TaNbZn4Tl2 (P4/mmm), (1,1) superlattice / GGA-PBEsol / formation energy: 0.14 eV per atom
beta-Co / PBEsol+DMFT / largest lasting moment of a d shell in the paramagnet: 0.618 μB / largest instantaneous moment of a d shell: 1.577 μB / mass enhancement of the quasiparticles: 1.984